Simulation summary

* fcc Rh(111) / one sheet of h-BN / fcc Rh(111) junction, listed from the bottom up, matched at 13:16:13 surface cells, strained by up to 1.8%, each crystal's close-packed rows turned from the last one's by 14° then 14°, the two leads aligned, taking the sheet's zigzag rows: LAK + Landauer transport (remark: the same calculation in r2SCAN missed its lab check on sharp joins of pure metals; an idealized interface; a layer is distorted or partly rebuilt) specific resistance 2.45 fΩ m², mean electron reflection probability 84.5 %, Landauer conductance per area 0.3445 ×10¹⁵ S/m²
* elemental silicon-I, N in an interstitial position (N_i), total magnetic moment 0 μB for q = +1 and 1 μB for q = 0: DD-r²SCAN (remark: such values missed their lab check) relaxation energy (charge +1, from the geometry of charge 0) 0.16 eV, Huang Rhys factor (charge +1, from the geometry of charge 0) 8.0, effective phonon energy (charge +1, along the +1/0 configuration coordinate) 20 meV, relaxation energy (charge 0, from the geometry of charge +1) 0.10 eV, Huang Rhys factor (charge 0, from the geometry of charge +1) 4.3, effective phonon energy (charge 0, along the +1/0 configuration coordinate) 24 meV
* gaseous ZrCl2Br, name: bromodichlorozirconium: ωB97X-D3(BJ) Hirshfeld charge on the Zr atom 0.55 e, Hirshfeld charge on each Cl atom -0.19 e, Hirshfeld charge on the Br atom -0.17 e, Hirshfeld spin population on the Zr atom 0.96, Hirshfeld spin population on each Cl atom 0.01, Hirshfeld spin population on the Br atom 0.01
* the reaction CCHC* → CHC* + C* on Rh(111) precovered with 4.0 CO per nm², 1.01 nm² cell: rev-vdW-DF2 C-C distance in the transition state (breaking bond) 2.20 Å, magnitude of the transition state's imaginary frequency (rigid slab) 283 cm-1, net Bader charge on the adsorbate in the transition state -0.58 e, zero-point correction to the forward barrier -0.10 eV
* clean TiN(100), C atom (bonded to O and Ru; one of 2 alike) of intact adsorbed tricarbonyl(1,3-cyclohexadiene)ruthenium, surface coverage 0.86 nm⁻²: RPBE ΔSCF on r²SCAN+rVV10 geometries (remark: its lab check passed, but had no case like this) core-level C 1s binding energy (from the Fermi level, calibrated to one measured line) 286.09 eV
* one HF molecule on free-standing graphene with a divacancy: RPBE-D3(0) on r²SCAN+rVV10 geometries (remark: r2SCAN+rVV10 missed its lab check on the few such cases measured; the molecule can also react with the sheet) adsorption energy (in its physisorption well, negative if bound) -0.174 eV
* cyclo-CH(SiI2)CHCHCHCH adsorbed on the Ni/Si-terminated NiSi(111) surface: r²SCAN+rVV10//rev-vdW-DF2 (remark: the same calculation in rev-vdW-DF2 missed its lab check) formation energy (against HI(g), SiH4(g), CH4(g) and H2(g)) 2.23 eV
* fluorine solute at the Σ5 (210)[001] coincidence-site-lattice symmetric tilt boundary in bcc molybdenum, most energetically favourable site, 1 impurity atom per 0.89 nm²: r2SCAN shortest F-Mo distance from the solute 2.24 Å, Bader charge of the F solute -0.82 e, Voronoi volume of the F solute 14.6 Å³
* amorphous In-Ga-Zn oxide (In:Ga:Zn = 2:1:1), Zn atom (bonded to 4 O; 2.68 Å from the defect) at an O vacancy (charge +2; the missing O was bonded to 1 In, 1 Ga and 2 Zn; nearest metals Zn at 1.9 Å, Ga at 2.0 Å, In at 2.0 Å, Zn at 2.7 Å and Zn at 3.7 Å): r2SCAN (remark: not checked against measurements; a learned potential made the glass; includes a lasting rearrangement of the glass; without the cell's charged background, about 0.2 eV higher per unit of positive charge; with the core hole its sign may differ) initial-state Zn 1s binding-energy shift (relative to its element's mean in the defect-free film) 0.39 eV, initial-state Zn 1s binding-energy shift (relative to the same atom without the defect) 0.28 eV
* cassiterite (tin(IV) oxide), P atom occupying a Sn lattice site (PSn), chemical potentials referenced to the elemental phases: rev-vdW-DF2 with HSE06 band edges (remark: not checked against measurements) formation energy with Fermi level in mid gap -0.36 eV, most stable charge with Fermi level in mid gap 1 e
* gas-phase dissociative electron attachment e⁻ + Hdmamp → CH2NMe2⁻ + (CH3)2COH, parent molecule: 1-dimethylamino-2-methyl-2-propanol: r²SCAN-D4//ωB97X-D3(BJ) (remark: not checked against measurements) thermochemical threshold energy at 0 K 3.24 eV
* bare Ru(0001), surface Ru atom (bonded to 9 Ru, and to Cl of the adsorbate; level with the adsorbate-free surface's top heavy atom; one of 3 alike) beside the adsorbed product of the step HfCl4 → HfCl3* + Cl*, coverage 0.99 per nm²: PBEsol ΔSCF on r²SCAN+rVV10 geometries (remark: its lab check passed, but had no case like this; the product may have lower forms) core-level Ru 3d5/2 binding energy (from the Fermi level, calibrated to one measured line) 279.78 eV, core-level Ru 3d5/2 binding-energy shift (relative to the substrate's own line) -0.21 eV
* bixbyite diindium trioxide in Ia-3, no. 206, N in an interstitial position (N_i), charge 0, spin 1/2, about C1 symmetry, nucleus: In with 5 O at 2.12 to 2.24 Å and 1 N at 2.16 Å, 2.16 Å from the atom with the most spin: HSE06 (remark: the isotropic part lacks core polarization) principal ¹¹⁵In hyperfine value (smallest in size) -37.7 MHz, principal ¹¹⁵In hyperfine value (middle in size) -55.8 MHz, principal ¹¹⁵In hyperfine value (largest in size) -58.5 MHz
* hydroxylated monoclinic HfO2 (-111) facet with 2.3 terminal OH and 2.3 μ-OH groups per nm², Ti atom (in Cl3Ti; bonded to 3 Cl, and to 2 O of the surface) of the adsorbed product of the step O-H* + TiCl4 → O-TiCl3* + HCl, surface coverage 0.76 nm⁻²: r²SCAN+rVV10 (remark: the product may have lower forms) shortest bond length Ti-Cl 2.24 Å, longest bond length Ti-Cl 2.33 Å, shortest bond length Ti-O (to the surface) 1.73 Å, longest bond length Ti-O (to the surface) 2.03 Å, height above the adsorbate-free surface's top heavy atom 0.8 Å
* aqueous half-reaction [CrF4(H2O)2]⁻ + e⁻ ⇌ [CrF4]²⁻ + 2 H2O: LC-ωPBE-D3(BJ)/SMD//B3LYP-D4 with no outer waters and a literature proton hydration energy (remark: the same calculation in ωB97M-V/SMD missed its lab check; the method's mean absolute error on like measurements is 0.44 V) standard reduction potential vs SHE -1.03 V
* Ni on Zn(0001) in pseudomorphic registry: RPBE (remark: the same calculation in r2SCAN+rVV10 missed its lab check on wetting) energy per atom to add monolayer 1 from the unstrained bulk metal (negative if it wets) 0.52 eV, energy per atom to add monolayer 2 from the unstrained bulk metal 0.12 eV, energy per atom to add monolayer 3 from the unstrained bulk metal 0.06 eV, change in surface energy from the first monolayer, against the bulk metal 1.34 J/m², binding energy per atom of the first monolayer against free atoms (positive if bound) 3.61 eV, energy per atom to bury the first monolayer under the substrate's top layer -0.66 eV
* amorphous InGaZnO4 (cooled at 3 K/ps), Zn atom (bonded to 4 O; 3.34 Å from the defect) at an O vacancy holding two H (charge 0; as two H on metals; the missing O was bonded to 3 In and 1 Zn; nearest metals Zn at 1.9 Å, In at 2.2 Å, In at 2.2 Å, In at 2.3 Å and Ga at 3.1 Å): LAK on r²SCAN geometries (remark: such values missed their lab check; a learned potential made the glass) quadrupole coupling C_Q of ⁶⁷Zn 16.1 MHz
* amorphous In-Ga-Zn oxide (In:Ga:Zn = 3:1:2), In atom (bonded to 5 O; 2.83 Å from the defect) at interstitial H (charge -1; as H on metal; nearest metals Zn at 1.8 Å, In at 1.9 Å, In at 2.8 Å, Zn at 3.1 Å and Ga at 3.3 Å): r2SCAN (remark: such values missed their lab check, which had only other elements; a learned potential made the glass; usually not the lowest form at this charge) quadrupole coupling C_Q of ¹¹⁵In -183 MHz, field-gradient asymmetry η 0.40
* B-doped silica glass with B/Si = 4/15 (simulated as Si30B8O72), reaction B-O + HF → B-F + H-O of one molecule with one B-O bond, attack on B in one BO3 unit, breaking a representative 1.36 Å bond to the O that bridges 1 B and 1 Si at 125°: r²SCAN+rVV10 (remark: the glass is a bond-switching model; the attacked bond doesn't fully break) zero-point correction to the transition-state energy (relative to the free gas and the empty glass) -0.01 eV, zero-point correction to the reaction energy (from the free gas and the empty glass) 0.10 eV
* amorphous SiO2 with a surface OH density of 4.1 nm⁻², Cl atom (in Cl3Si2; bonded to Si; one of 3 alike) of the adsorbed product of the step O-H* + (O)2Si(SiCl3)Cl* → (O)3Si(SiCl3)* + HCl (earlier: Si2Cl6 binds at O-H and loses Cl as HCl, then the grafted group loses Cl as HCl to another O-H; SiCl3 = trichlorosilyl), surface coverage 0.69 nm⁻²: PBEsol ΔSCF on r²SCAN+rVV10 geometries (remark: not checked against measurements; one small patch, and a learned potential made the glass; the surface is metastable, as it has a lower form; the product may have lower forms) core-level Cl 2p3/2 binding-energy shift (relative to Cl bonded to Si in gaseous Si2Cl6) -0.60 eV
* a-In–Ga–Zn–O with cation ratio In:Ga:Zn = 2:2:1, O atom (bonded to 1 In and 2 Ga at 1.84 to 2.14 Å), melt-quench model no. 4, without defects: r2SCAN (remark: such values missed their lab check; a learned potential made the glass) quadrupole coupling C_Q of ¹⁷O 5.54 MHz, field-gradient asymmetry η 0.53
* NbAl3 in I4/mmm, D022 structure, in tension along [110], other stresses relaxed: r2SCAN transverse strain (along [001], at 15% tensile strain) -2.6 %, transverse strain (along [001], at 17.5% tensile strain) -3.2 %, transverse strain (along [001], at 20% tensile strain) -3.9 %, transverse strain (along [001], at 22.5% tensile strain) -4.6 %, transverse strain (along [001], at 25% tensile strain) -6.6 %
* wurtzite GaN with Y on 16.7% of the cation sites, (0001) film at +3% biaxial strain, one quasi-random Ga40Y8N48 cell, single domain: LDA (remark: the same calculation in r2SCAN+rVV10 missed its lab check) piezoelectric constant d33,f of a clamped film (along its normal) 8.04 pm/V
* zinc monoxide (ZnO) in P6_3mc, no. 186, hexagonal wurtzite, shear plane (11-22), shear direction [-1-123], cell otherwise free to deform: HSE06 on r²SCAN geometries (remark: on a coarse k-mesh that may miss the band edges) band gap (at r2SCAN's highest stress) 2.28 eV